Computed values

one Cl atom replacing one O atom in a-InGaZnO4, at an O site with original bond lengths of 1.89 and 1.89 Å (Ga–O) and 2.20 Å (In–O) by r2SCAN (remark: a learned potential made the glass; not checked against measurements; one site in one model) => Fermi level, counted upwards from the conduction band minimum, at which the ion takes two electrons and parts into a neutral O vacancy and a distant ion (charge +1) 0.37 eV